Computed values

formula & symmetry & system & functional & remark & result & experiment \\
\hline
GaSF & Pnnm & ultrathin sheet, 2 layers & HISS & - & mean electron effective mass 0.33 electron masses & - \\
zinc telluride & C222 & - & HSE12 & - & onset of strong absorption (10 per μm) 2.958 eV; reflectance at 589 nm 30.61 %; refractive index at 589 nm 3.474; extinction coefficient at 589 nm 0.105; refractive index at 193 nm 1.507; extinction coefficient at 193 nm 2.465 & ZnTe (cubic, point group -43m, F-43m): refractive index = 3.06 (single crystal, at 589 nm) \\
intermetallic Nb$_{6}$MoRu & I4/mmm & (100) surface plane, 11.3 Å film & r2SCAN meta-GGA & - & work function 4.38 eV & - \\
intermetallic MnAgAl$_{2}$ & P4/mmm & (110) surface plane, 5.9 Å film & DFT-LDA & - & work function 4.52 eV & - \\
intermetallic Ca$_{3}$Cu$_{2}$Al$_{7}$ & C2/m & (100) surface plane, 9.0 Å film & DFT-LDA & - & density of states within about 0.2 eV of the Fermi level 0.478 states/eV per atom & - \\
SrMgAu$_{2}$Ge$_{2}$ (strontium magnesium gold germanide) & P$\bar{3}$m1 & - & r²SCAN+SOC & - & density of states within about 0.2 eV of the Fermi level 0.334 states/eV per atom & - \\
KBH4 & P42/nmc & (100) surface, 11.6 Å film & LAK & - & calculated band gap 6.03 eV & - \\
intermetallic Rh$_{4}$Pd & Immm & (001) surface plane, 20.2 Å film & r2SCAN meta-GGA & - & surface energy 2.64 J/m² & - \\
LaRhSb2 & - & (100) film, about 13 Å thick (on the ordered crystal's own axes), with Ce for the outermost La & r2SCAN meta-GGA & doubtful & work function 3.75 eV & - \\
MoPt2Si3 & Pmc21 & - & vdW-DF3-opt1 & - & density of states within about 0.4 eV of the Fermi level 0.215 states/eV per atom & - \\
CrZnSF$_{5}$ & P1 & Al$_{Zn}$ (4-fold site), 1 in 4 & PBEsol+DMFT & - & largest lasting moment of a d shell in the paramagnet 2.936 μB; largest instantaneous moment of a d shell 3.013 μB & - \\
Mg$_{15}$PTe$_{16}$ & R3m & - & HSE06 hybrid DFT & - & lattice constant a 18.24 Å; lattice constant c 11.26 Å & - \\